* V₄BS₈ (F4̄3m), j: 0.32, double counting: fixed, bands: pbesol, kelvin: 600: PBEsol+DMFT at 600 K with J = 0.32 eV and a fixed double counting relative DMFT spectral weight of the magnetic ions at the poorer gap edge (taken as 0 for no gap or a gap set by a wide band) 0.00 %